| crystal | symmetry | system | functional | remark | result |
|---|---|---|---|---|---|
| Mg2NbIn | P4/mmm | - | WC+SOC | - | density of states N(E) averaged over approximately EF ± 0.2 eV 0.397 states/eV per atom; mean Fermi velocity ⟨vF⟩ 4.256 10⁵ m/s |
| Pt2CuB | P-3m1 | in the unit cell of Pt2AgB | HSE12s | doubtful: it relaxed to a cell whose proportions differ from the given one's by over 8% | density of states N(E) averaged over approximately EF ± 0.2 eV 0.223 states/eV per atom; mean Fermi velocity ⟨vF⟩ 7.673 10⁵ m/s |
| SrMg6Y | P4/mmm | on the lattice of CaMg6Y | r2SCAN+SOC | - | density of states N(E) averaged over approximately EF ± 0.2 eV 0.728 states/eV per atom |
| TiRuAl6 | P4/mmm | - | optB88-vdW | - | density of states N(E) averaged over approximately EF ± 0.2 eV 0.404 states/eV per atom |
| Sc2RuNi | P4/mmm | - | r2SCAN+rVV10 | - | density of states N(E) averaged over approximately EF ± 0.2 eV 0.380 states/eV per atom |
| CaPdAu | Imma | - | rev-vdW-DF2 | - | density of states N(E) averaged over approximately EF ± 0.2 eV 0.322 states/eV per atom |
| Pd2B | Pnnm | +2% uniaxial strain along [001] | DFT (LDA) | - | density of states N(E) averaged over approximately EF ± 0.2 eV 0.282 states/eV per atom |
| MoSi2-type Ti2Pd | I4/mmm | - | r2SCAN+SOC | - | density of states N(E) averaged over approximately EF ± 0.2 eV 0.580 states/eV per atom; mean Fermi velocity ⟨vF⟩ 4.432 10⁵ m/s |
| CuGaW2O6 | R3 | - | DFT-HSE06 | - | density of states N(E) averaged over approximately EF ± 0.2 eV 0.382 states/eV per atom |
| Rh2PtIn | I4/mmm | - | DFT (LDA) | - | density of states N(E) averaged over approximately EF ± 0.2 eV 1.272 states/eV per atom; mean Fermi velocity ⟨vF⟩ 2.215 10⁵ m/s |
| Pt2CoAl3 | P4/mmm | +1.5% uniaxial strain along [110] | DFT-PBEsol | - | density of states N(E) averaged over approximately EF ± 0.2 eV 0.593 states/eV per atom; total energy per atom referenced to zero strain 1.895 meV per atom; uniaxial stress σ (positive in tension) 2.214 GPa |
| AgCuC2 | C2/m | in the unit cell of AgCuO2 | AM05 | - | density of states N(E) averaged over approximately EF ± 0.2 eV 0.248 states/eV per atom; mean Fermi velocity ⟨vF⟩ 3.763 10⁵ m/s |